Calculations on the band of the antisymmetric In-C stretch of CH3 bonded to In (one mode per cell) at the reacting site after the step InMe3 → InMe2* + Me* on clean Rh(111) surface (1.0 nm² per periodic cell) with PBEsol (remark: the product may have lower forms) yield a mean length of the stretching bonds of 2.173 Å. Calculations on the (V_O–La_Hf) defect complex in tetragonal HfSiO4 (I4_1/amd) (charge +2, spin 1/2, about C1 symmetry, nucleus: Si with 4 O at 1.60 to 1.65 Å, 1.65 Å from the atom with the most spin) with PBEsol on HSE06 geometries (remark: the defect's images may have set the spin's place; the isotropic part lacks core polarization) yield an isotropic ²⁹Si hyperfine coupling a of 19.7 MHz and an axial ²⁹Si hyperfine coupling b (A∥ = a + 2b) of -0.65 MHz. With r2SCAN + T-matrix and Boltzmann transport, we obtain for the point defect Na_B in zinc-blende BAs (charge state -2, off-site Na (interstitial–vacancy-like), free-carrier scattering neglected, defect concentration 1×10²⁰ cm⁻³) (remark: this method missed its lab check on dopants that give free carriers) a lattice thermal conductivity at 300 K (free paths limited by boundaries to 20 nm) of 15.0 W/(m K), a lattice thermal conductivity at 300 K (free paths limited by boundaries to 100 nm) of 30.3 W/(m K) and a lattice thermal conductivity at 300 K (free paths limited by boundaries to 1000 nm) of 47.3 W/(m K). With r2SCAN+rVV10//rev-vdW-DF2, we obtain for the reaction CH3I* → CH3* + I* on Sc/Si-terminated ScSi(010) (axes c < a < b) (remark: not checked against measurements) a reaction energy (each species adsorbed separately) of -2.57 eV. With HSE06, we obtain for Ir on Sn's site in rutile SnO2 (P42/mnm) (in its lowest form at each charge) (remark: the supercell may bias an open shell's anisotropy; not checked against measurements) a lowest principal value of the elastic dipole (positive if it expands the crystal) (charge +1, Fermi level at the valence band top) of -8.7 eV, a middle principal value of the elastic dipole (positive if it expands the crystal) (charge +1, Fermi level at the valence band top) of -5.7 eV and a highest principal value of the elastic dipole (positive if it expands the crystal) (charge +1, Fermi level at the valence band top) of -4.9 eV. With HSE06, we obtain for extra O atom at an interstitial site near the amorphous HfO2/amorphous InGaZnO4 interface (amorphous InGaZnO4 side of interface no. 1, distance 1.6 Å, bonding environment (1 In, 1 O, 1 Zn) for q = 0 and (1 Hf, 1 In, 1 Zn) for q = -2) (remark: one site in one model) a net spin moment (charge state -2) of 0.00 μB, a length of the O atom's shortest bond, to Zn (charge state -2) of 2.029 Å and an intrinsic atomic orbital (IAO) charge of the O atom (charge state -2) of -0.95 e. With r2SCAN, we obtain for an O atom (bonded to 3 Ga; to 4 Ga without the defect; 1.80 Å from the defect) at an O vacancy (charge +2; the missing O was bonded to 4 Ga; nearest metals Ga at 2.0 Å, Ga at 2.1 Å, Ga at 2.5 Å, Ga at 2.7 Å and Ga at 3.1 Å) in amorphous Ga2O3 (remark: not checked against measurements; a learned potential made the glass; without the cell's charged background, about 0.2 eV higher per unit of positive charge; with the core hole its sign may differ) an initial-state O 1s binding-energy shift (relative to its element's mean in the defect-free film) of -0.21 eV and an initial-state O 1s binding-energy shift (relative to the same atom without the defect) of 0.20 eV. With rev-vdW-DF2, we obtain for a single Nb-for-Ti substitution 4.5 Å deep in the Si-terminated C49-TiSi2(021) slab (a<c<b cell choice) (remark: the real surface would probably be partly covered by its own adatoms) a height of Nb above the clean surface's top atoms of -4.45 Å, a displacement of Nb from the lattice site of 0.02 Å, a distance from Nb to the nearest Si of 2.61 Å, a Bader charge of Nb of 0.78 e and a largest displacement of a host atom of 0.04 Å. With transition-state theory on r2SCAN+rVV10, we obtain for the reaction Ga-O + NH3 → Ga-NH2 + H-O of one molecule with one Ga-O bond in a-InGaZnO4 (one representative site: d(Ga–O) = 1.84 Å, attacked Ga neighbors 4 O, leaving O neighbors 2 Ga + 1 Zn, ∠Ga–O–X = 111°, 113° from this bond) (remark: not checked against measurements; a learned potential made the glass; other bonds change too; includes the molecule's move from another atom, where it may react more easily; the attacked bond doesn't fully break; no tunnelling or back reaction) a log10 of the prefactor in s⁻¹ (including the zero-point term, 25 °C) of 14.8, a log10 of the prefactor in s⁻¹ (including the zero-point term, 400 °C) of 13.9 and a log10 of the prefactor in s⁻¹ (including the zero-point term, 900 °C) of 13.7. With PBEsol, we obtain for randomly placed interstitial C atoms in cubic CoSi2 (Fm-3m) (12.1 per 100 lattice sites, begun on the site that a DFT search chose, begun with parallel moments) (remark: the interstitials may not be on their most stable site; many defects may have changed form on relaxing; some light atoms bonded to each other; not fully relaxed) a change in energy per interstitial (if begun instead on the site that a learned potential chose) of 0.20 eV and a change in energy per interstitial (if begun instead near sites of Co, with those atoms pushed between the sites) of 0.28 eV. With r2SCAN+rVV10, we obtain for a free-standing (-111) film of 6 cation layers cut from monoclinic (P21/c) Hf0.5Zr0.5O2 (Hf and Zr in alternate planes, bare, doped with 2 Lu for Hf and 1 O vacancy per 44 Å² cell, dopants in the outermost cation layer) (remark: this method missed its lab check) a segregation energy from the film's middle (negative if favorable) of -0.900 eV per Lu. With harmonic transition-state theory on rev-vdW-DF2, we obtain for the reaction Ru(CO)4* → Ru(CO)3* + CO* on Al-terminated RuAl(100) whose surface already holds 7.4 CO per nm² (slab cell with a surface area of 1.07 nm²) (remark: this method missed its lab check on clean surfaces' barriers; may be too fast, as any rise to the separated fragments isn't counted) a log10 of the reaction probability per collision from the gas (300 °C, if the layer doesn't block it) of 0.0. With RPBE on r2SCAN geometries, we obtain for Ca diffusing by the vacancy mechanism in hexagonal NbN (P-6m2) (on the Nb sublattice, in a pair with one Nb vacancy) (remark: the same calculation in r2SCAN missed its lab check; a structure wasn't relaxed in its final electronic state) an activation energy of diffusion at a fixed vacancy concentration of 2.18 eV. Calculations on the second intermediate of Si-N bond cleavage by HF and H3O⁺ in water, computed on the SiF3-N(CH3)2 cluster model of SiCN (3 further explicit waters, etchant at 1 mol/L, its parts already together, associative path; at this point: adduct) with B3LYP-D4/C-PCM yield a Si-N distance (bond to the leaving group) of 1.939 Å, a Si-O distance (new bond) of 1.880 Å and an angle between the new bond and the bond to the leaving group of 176 degrees. Calculations on an O atom (neighbours Ga at 1.82 Å (which has 5 O), Ga at 1.96 Å (6 O), In at 2.13 Å (6 O), In at 2.38 Å (6 O)) in amorphous In-Ga oxide (In:Ga = 3:1) (defect-free, quenched sample 8, 1 eV broadening, energy scale calibrated to ZnO's measured peak) with r2SCAN with a full core hole (remark: not checked against measurements; a learned potential made the glass) yield a peak cross-section of the O K-edge absorption (1st of 3 peaks) of 1.04 Mb, a peak cross-section of the O K-edge absorption (2nd of 3 peaks) of 0.97 Mb and a peak cross-section of the O K-edge absorption (3rd of 3 peaks) of 0.75 Mb. Calculations on amorphous indium zinc oxide with an atomic In:Zn ratio of 5:1 (defectless) with r2SCAN ΔSCF (remark: such values missed their lab check; a learned potential made the glass) yield a change in the mean binding-energy difference O 1s less In 3d (relative to crystalline In2O3, mean over 7 quenched samples) of -0.15 eV, a change in the mean binding-energy difference O 1s less In 3d (relative to crystalline In2O3, lowest of 7 quenched samples) of -0.20 eV, a change in the mean binding-energy difference O 1s less In 3d (relative to crystalline In2O3, highest of 7 quenched samples) of -0.11 eV, a scatter (1σ) of the change in the mean binding-energy difference O 1s less In 3d (over 7 quenched samples) of 0.04 eV, a change in the mean binding-energy difference O 1s less Zn 2p (relative to crystalline ZnO, mean over 7 quenched samples) of -0.54 eV and a change in the mean binding-energy difference O 1s less Zn 2p (relative to crystalline ZnO, lowest of 7 quenched samples) of -0.64 eV. With dielectric-dependent range-separated hybrid r2SCAN, we obtain for Co_Mo point defect in suspended monolayer 2H-MoS2 (remark: a charge is only barely stable; such values missed their lab check) a transition level above valence band (-1/-2) of 2.63 eV, a transition level below conduction band (-1/-2) of 0.12 eV and a transition level relative to the vacuum level (-1/-2) of -4.03 eV. With HISS, we obtain for an interstitial O2 in amorphous InGaZnO_x (In:Ga:Zn = 1:1:2) (remark: a learned potential made the glass; not checked against measurements; it may sooner change its charge at most sites; a lower hop is often missed; one hop doesn't show how mobile it is; the sites that gave a value needn't be typical) a standard deviation over sites beside voids of the lowest single-hop barrier (charge 0, O2 moves to another place) of 0.52 eV. With transition-state theory on HSE06-D3(BJ)//r2SCAN+rVV10, we obtain for the ligand transfer F* + Zn(CH3)2 → CH3* + ZnF(CH3), which hands CH3 to a top Al atom (originally bonded to 4 F and 2 O) on amorphous AlOF (1.39 nm² slab cell) (remark: r2SCAN+rVV10 missed its lab check on barriers; a higher saddle may lie on the way; a lower path may exist; one site of one small amorphous model; the barrier may be largely the molecule's release from another site; the products lie above the transition state; the starting site has a lower form) a log10 of the rate of crossing the barrier in s⁻¹ (from the gas at 1 Torr, per free site, 150 °C) of -5.5, a log10 of the rate of crossing the barrier in s⁻¹ (from the gas at 1 Torr, per free site, 250 °C) of -4.3, a log10 of the rate of crossing the barrier in s⁻¹ (from the gas at 1 Torr, per free site, 350 °C) of -3.5, a log10 of the rate constant of crossing the barrier in s⁻¹ (from the adsorbed state, 150 °C) of -1.4, a log10 of the rate constant of crossing the barrier in s⁻¹ (from the adsorbed state, 250 °C) of 1.2 and a log10 of the rate constant of crossing the barrier in s⁻¹ (from the adsorbed state, 350 °C) of 2.9. Calculations on H_i near the SiO2/Si0.5Ge0.5(001) interface, Si0.5Ge0.5 coherently strained to Si (site in a-SiO2 at 1.1 Å from interface no. 2, bound to 1 O in the +1 state and to 1 Si in the -1 state) with r2SCAN (remark: one site in one model; its rebonding leaves an atom further out short of a bond; the same calculation in HSE06 missed its lab check) yield a transition level above valence band of Si0.5Ge0.5 (0/-1) of 0.14 eV. With RPBE on rescaled r2SCAN geometries, we obtain for C trapped at a vacancy of Ru in cubic RuTi (Pm-3m) (remark: not checked against measurements) a log10 of the vacancies per host atom needed to trap half of the C (100 °C) of -12.5, a log10 of the vacancies per host atom needed to trap half of the C (400 °C) of -7.2 and a log10 of the vacancies per host atom needed to trap half of the C (800 °C) of -4.7. With HSE06, we obtain for interstitial O near the interface of amorphous Al2O3 on amorphous SiO2 (2.6 Å into the amorphous Al2O3 from interface 1, bonded to 1 Al + 1 Si at charge +1, bonded to 1 Al + 1 Si at charge -2, Fermi level at the VBM of amorphous Al2O3, against O2 molecules) (remark: one site in one model; includes a wider rearrangement of the stack; the defect moves or rebonds away from this site; not converged with the cell's size; an unsure charge correction; its depth differs with its charge; not checked against measurements) a formation energy (charge -2) of 3.71 eV. Calculations on one Cl atom on free-standing monolayer 1H-MoS2 lacking two S atoms, one from each face and as near each other as possible with HSE06-D3(BJ) on r2SCAN+rVV10 geometries (remark: barely checked against measurements) yield a binding energy (at its deepest site, against the free atom, positive if bound) of 4.17 eV, an energy relative to ½ Cl2 (at its deepest site) of -2.85 eV and an energy relative to an adatom on the pristine sheet (at its deepest site) of -3.37 eV. Calculations on the second transition state in the aqueous cleavage of the Si-H bond of SiH2(SiH3)-H (a cluster model of silicon) by NH2O⁻ (3 further explicit waters, etchant at 1 mol/L, associative path; at this point: Si-H breaks and H transfer) with ωB97M-V/SMD//B3LYP-D4 yield a Si-H Wiberg bond order (bond to the leaving group) of 0.18, an intrinsic atomic orbital charge on the central Si of 0.76 e and an intrinsic atomic orbital charge on the leaving H of -0.27 e.